CaPbTe2 in R-3m by LDA -> Debye temperature from elastic constants 206.8 K
HfCuZn6 in P4/mmm, No. 123 by SevenNet-0 (machine-learned potential) (remark: doubtful: it relaxed to a cell whose proportions differ from the given one's by over 8%) -> G_VRH 19.53 GPa, E_VRH 55.22 GPa, elastic stiffness constant C11 134.1 GPa, elastic stiffness constant C12 102.6 GPa, elastic stiffness constant C13 93.89 GPa, elastic stiffness constant C33 119.9 GPa